formula  symmetry  system  theory  remark  result
adsorbate-free monoclinic HfO<sub>2</sub>(001) surface  -  ordered monolayer of the alcohol C4H10O (R-OH → RO* + H*, R = butyl, H* on a surface anion), areal density 2.53 nm⁻², 2-molecule supercell  BEEF-vdW on rev-vdW-DF2 geometries  not checked against measurements  reaction energy per molecule (from the uncoated surface and the gas, negative if favourable) -1.91 eV
vacancy-compensated Al-doped Pca2₁ Hf<sub>0.5</sub>Zr<sub>0.5</sub>O<sub>2</sub>, Al on 6.25% of cation sites and vacancies on 1.56% of O sites  -  on a (111) polar-phase template at +2% epitaxial strain, in its own energetically favored orientation, one Hf<sub>15</sub>Zr<sub>15</sub>Al<sub>2</sub>O<sub>63</sub> quasirandom configuration  r2SCAN+rVV10  -  mean Bader charge of Al 2.59 e; mean Bader charge of Hf 2.73 e; mean Bader charge of Zr 2.69 e; mean Bader charge of O -1.37 e
β-Si<sub>3</sub>N<sub>4</sub>(0001) surface terminated with 6.0 NH<sub>2</sub> and 6.0 NH per nm²  -  band of the symmetric N-H stretch of NH2 bonded to Si (2 modes per cell) at the reacting site after the step N-H* + Hf(NMe2)4 → N-Hf(NMe2)3* + HNMe2, slab model with a cell area of 1.5 nm²  r2SCAN+rVV10  not checked against measurements; the product may have lower forms  infrared intensity (per cell, field normal to the surface) 11 km/mol
H/Si<sub>0.5</sub>Ge<sub>0.5</sub>(100)-(2×1) (two H per dimer, one on each atom)  -  reaction Ge-H* + HfCl4 → Ge-HfCl3* + HCl, 1.22 nm² periodic slab model  r2SCAN+rVV10  not checked against measurements; one random arrangement of the alloy  reaction energy (from the separated reactants to the adsorbed products) 0.76 eV; reaction energy (from the separated reactants to the separated products) 1.17 eV; desorption energy of the gaseous product 0.42 eV
Si<sub>32</sub>P<sub>4</sub>O<sub>74</sub> model of phosphosilicate glass with one phosphorus atom per eight silicon atoms  -  reaction Si-O + H2 → Si-H + H-O of one molecule with one Si-O bond, single 1.63 Å bond picked for low TS energy, attacked Si 4-fold coordinated by O, leaving O 2-fold coordinated by Si, bond angle at that O 132°  transition-state theory on r2SCAN+rVV10  not checked against measurements; the glass is a bond-switching model; no tunnelling or back reaction  log10 of the prefactor in s⁻¹ (including the zero-point term, 25 °C) 10.7; log10 of the rate constant in s⁻¹ (once the molecule is beside the bond, 400 °C) -6.0; log10 of the rate per bond in s⁻¹ (in equilibrium with the gas at 1 bar, 400 °C) -9.5; log10 of the prefactor in s⁻¹ (including the zero-point term, 400 °C) 10.7; log10 of the rate constant in s⁻¹ (once the molecule is beside the bond, 900 °C) 1.0; log10 of the rate per bond in s⁻¹ (in equilibrium with the gas at 1 bar, 900 °C) -2.6
a single Cu adatom on monolayer MoTe2  -  unreacted with the surface  r2SCAN+rVV10  this method missed its lab check  binding energy against the free atom (positive if bound) 1.75 eV
underdense amorphous InGaZnO<sub>4</sub> of density 5.24 g/cm³  -  O atom (bonded to 2 In and 1 Zn; 3.89 Å from the defect) at an O vacancy (charge +2; the missing O was bonded to 1 In, 1 Ga and 1 Zn; nearest metals In at 2.6 Å, Zn at 2.9 Å and Zn at 3.4 Å)  r2SCAN meta-GGA  such values missed their lab check; a learned potential made the glass; includes a lasting rearrangement of the glass  quadrupole coupling C_Q of ¹⁷O 4.49 MHz; field-gradient asymmetry η 0.46
bare W(110) surface  -  reaction HfCp2Me2 → Hf(C5H5)2Me* + Me* (HfCp2Me2 = bis(cyclopentadienyl)dimethylhafnium) at a full inhibitor layer of 3-hexyne (bound by hexyne → C6H9* + ½ H2; 3.4 per nm²), 1.48 nm² periodic slab model  r2SCAN+rVV10  not checked against measurements; a product has no bond to the surface, and might desorb  reaction energy (from the separated reactants to the adsorbed products) 1.04 eV
single H atom on clean rutile-phase GeO<sub>2</sub>(110)  -  coverage of 0.93 × 10¹⁴ cm⁻²  rev-vdW-DF2//r2SCAN+rVV10  not checked against measurements; a self-trapped state could be lower; the gap nearly closes, so it's sensitive to the cell and method; depends on the slab's thickness  adsorption energy (negative if bound) -2.97 eV; adsorption energy (against half a free H2 molecule) -0.54 eV
gas-phase dissociation GaMe2(OPh)⁻ → GaMe2⁻ + OPh  -  -  ωB97M-V//ωB97X-D3(BJ)  not checked against measurements  dissociation energy at 0 K 2.89 eV
oxidation of SiH<sub>2</sub>(OH)–Ge(GeH<sub>3</sub>)<sub>3</sub> (SiGe model cluster) at the Si–Ge bond by CH3COOOH(aq)  -  stepwise oxidation mechanism, 3 additional explicit waters, etchant concentration 1 mol/L  LC-ωPBE-D3(BJ)/SMD//B3LYP-D4  this method missed its lab check; ωB97M-V's barriers for Ge and SiGe are far above those from measured etch rates  Gibbs energy barrier at 25 °C (largest rise from the reactants or any minimum reached first) 93.3 kJ/mol; log10 of the Eyring rate per bond in s⁻¹ (25 °C, 1 mol/L of etchant) -3.5
slab of GaN with SiO<sub>2</sub>-covered polar faces  -  Si atom (bonded to 4 O at 1.57 to 1.82 Å; 2.8 Å from the defect's centre; 4.0 Å into the amorphous SiO2 from the interface at the Ga face (0001) of GaN) at an O vacancy (charge +2; 3.6 Å into the amorphous SiO2 from the interface at the Ga face (0001) of GaN) in a stack  r2SCAN ΔSCF on HSE06 geometries  atoms' shifts narrowly missed their lab check; one small model of the interface; atoms move off their sites; the frozen core made Si's shifts 12% too large in test molecules  core-level Si 2p binding-energy shift (relative to the mean line inside the amorphous SiO2 without the defect) 1.92 eV
AlRu  Pm-3m  substitutional Pt on the Al site (Pt<sub>Al</sub>)  DFT (PBEsol)  not checked against measurements  formation energy relative to that of Pt's most stable site (extreme Ru-rich limit, where a native defect costs no energy) 0.97 eV; formation energy relative to that of Pt's most stable site (extreme Al-rich limit, where a native defect costs no energy) 3.24 eV; formation energy relative to that of Pt's most stable site (chemical potentials midway between their two extremes) 2.10 eV
Ga<sub>10</sub>La<sub>2</sub>Ni  I4/mmm  after r2SCAN structural relaxation  r2SCAN + Boltzmann transport with a constant mean free path  this method missed its lab check; the bands' parts of the mean Hall coefficient nearly cancel, so unequal scattering could change even its sign; so anisotropic that a polycrystal's value can lie far from the mean  apparent carrier density from the size of the mean Hall coefficient at 295 K 0.597 ×10²² cm⁻³; Hall mobility at 295 K per nm of mean free path 3.62 cm²/(V s)
Si-terminated tetragonal WSi<sub>2</sub>(112) with an adlayer of H atoms  -  periodic surface cell of 1.24 square nanometres  rev-vdW-DF2  not checked against measurements  mean formation energy per adsorbate (0.8 per nm², against H2(g)) -0.57 eV; mean formation energy per adsorbate (2.4 per nm², against H2(g)) -0.54 eV; mean formation energy per adsorbate (4.8 per nm², against H2(g)) -0.46 eV; mean formation energy per adsorbate (7.2 per nm², against H2(g)) -0.42 eV; mean formation energy per adsorbate (9.6 per nm², against H2(g)) -0.41 eV; mean formation energy per adsorbate (12.1 per nm², against H2(g)) -0.28 eV
N_O defect in a-In-Ga-Zn-O with a cation ratio of In:Ga:Zn = 5:1:6  -  oxygen site, original nearest neighbors: Ga 1.82 Å, Zn 1.85 Å, In 2.06 Å  HSE06 (relaxed in HSE06)  a learned potential made the glass; not checked against measurements, and a related check on crystals missed; one site in one model  transition level below conduction band (+1/0) 0.33 eV; transition level below conduction band (0/-1) 0.59 eV; transition level above valence band (+1/-1) 1.60 eV; transition level above valence band (+1/0) 1.73 eV; transition level above valence band (0/-1) 1.47 eV